Compound; Space group; System; Functional; Remark; Result
layered hexagonal (held flat) AlN with Zn on 8.33% of the cation sites and Ti on 8.33% of the cation sites; -; clamped to the wurtzite phase's (0001) plane at -1% biaxial strain, one quasi-random Al40Zn4Ti4N48 cell; r²SCAN+rVV10; not checked against measurements; energy relative to the wurtzite film 430.2 meV per formula unit
GeSe glass; -; reaction Ge-Se + NH3 → Ge-NH2 + H-Se of one molecule with one Ge-Se bond, at one 2.51 Å bond picked for a low product, with the attacked Ge bonded to 3 Se, and the leaving Se to 2 Ge at an angle of 101° to the bond; r²SCAN+rVV10; "barely checked against measurements; a learned potential made the glass; probably about 0.2 eV too low, to judge by coupled cluster on molecules; the attacked bond doesn't fully break"; "transition-state energy (relative to the free gas and the empty glass) 1.41 eV; activation barrier (from the molecule's lowest state beside the bond) 1.26 eV"
TaSi₂; P6₂22; C40 structure, in tension along [2-1-10], other stresses relaxed; r2SCAN; not checked against measurements; engineering tensile strain at the peak stress 17.5 %
monoclinic ZrO₂; P2₁/c; C_O-Nb_Zr associate, charge -2, spin 1/2, on the O site with 4 Zr at a mean 2.21 Å, about C1 symmetry, nucleus: Zr with 7 O at 2.06 to 2.27 Å, 3.46 Å from the atom with the most spin; HSE06; -; "net spin on the atom (in its Voronoi cell) 0.005 electrons; net s spin on the atom (in its PAW sphere) 0.001 electrons; net d spin on the atom (in its PAW sphere) 0.004 electrons"
monoclinic HfO₂; P2₁/c; Zr_Hf-v_O associate, charge -2, on the O site with 4 Hf at 2.14 to 2.25 Å, atom: Zr with 6 O at 2.11 to 2.30 Å, part of the defect; r²SCAN ΔSCF; "such values missed their lab check, which had only other elements; the ground state's spin is unsure"; "core-level Zr 3d binding-energy shift (relative to Zr on Hf's site at charge 0) -3.10 eV; initial-state part of the Zr 3d shift (relative to Zr on Hf's site at charge 0) -1.97 eV; final-state (screening) part of the Zr 3d shift (relative to Zr on Hf's site at charge 0) -1.13 eV"
bilayer of GaSe-type Ga2SeTe (Te-Ga-Ga-Se from the bottom) on ZrSe2 in AbC AccA stacking; -; sites lettered from the bottom, anions in capitals, strained to a common lattice; HSE06 on r²SCAN+rVV10 geometries; not checked against measurements; "valence band maximum relative to the vacuum above (at Γ) -5.655 eV; share of the valence band maximum on layer 1 from the bottom 0.00 %; share of the valence band maximum on layer 2 from the bottom 100 %; conduction band minimum relative to the vacuum above (at M) -5.194 eV; share of the conduction band minimum on layer 1 from the bottom 99 %; share of the conduction band minimum on layer 2 from the bottom 1 %"
O vacancy near the interface of an amorphous SiO₂ layer on a MoS₂ monolayer; -; 5.1 Å into the amorphous SiO2 from interface 1, at a site bonded to 2 Si, Fermi level at the VBM of monolayer MoS2, against O2 molecules; HSE06+D3(BJ); "one site in one model; not checked against measurements"; "formation energy (charge +1) 5.66 eV; formation energy (charge 0) 5.13 eV"
clean InAs(110) surface; -; reaction GaCH3(g) → GaCH3* (adsorption of a growth species), 1.57 nm² cell; ωB97M-V//r²SCAN+rVV10; not checked against measurements; adsorption energy (negative if bound) -1.37 eV
reaction AlH3(N(CH3)3)* → AlH2(N(CH3)3)* + H* on Al-terminated γ-TiAl(110) precovered with 8.8 Cl per nm²; -; 1.37 nm² cell; r²SCAN+rVV10//rev-vdW-DF2; "the same calculation in rev-vdW-DF2 missed its lab check on clean surfaces' barriers; the layer has a lower arrangement that the search missed; the surface itself rearranges; counts from the reactant's rearranged layer; the search may have missed a lower arrangement of the layer; may include a further rebuilding of the surface; the layer is metastable; no saddle, as the path falls straight to the products; the slab's lower magnetic state isn't used"; energy of the proposed path's top relative to the gas-phase reactant -1.98 eV
organosilicate glass (SiCOH) with one methyl group to three Si (modelled as Si30C10O55H30); -; reaction Si-CH3 + CH3OH → Si-OCH3 + CH4 of one molecule with one Si-CH3 bond, at one 1.84 Å bond picked as typical, with the attacked Si bonded to 3 O and 1 C, and the leaving C to 3 H and 1 Si at angles of 109°, 111° and 112° to the bond, with the molecule beside it, before it reacts; r²SCAN+rVV10; the glass is a bond-switching model; "distance from the attacked Si to the leaving C 1.84 Å; distance from the attacked Si to the molecule's O 5.58 Å; distance from the molecule's O to the transferred H 0.97 Å; distance from the leaving C to the transferred H 5.43 Å"
gas-phase dissociative ionization e⁻ + LaCp2(SiH3) → LaCp(SiH3) + Cp⁺ + 2 e⁻; -; -; B2GP-PLYP-D3(BJ)//ωB97X-D3(BJ); not checked against measurements; thermochemical threshold energy at 0 K 12.82 eV
AlNb₃; Pm-3n; randomly located aluminum vacancy defects (V_Al), 6.2 per 100 lattice sites, or 25% of the Al sites; PBEsol; "the lattice partly rebuilt itself on relaxing; not fully relaxed"; "typical distance from Al to the nearest Al 4.35 Å; typical distance from Al to the nearest Nb 2.80 Å; typical distance from Nb to the nearest Nb 2.56 Å"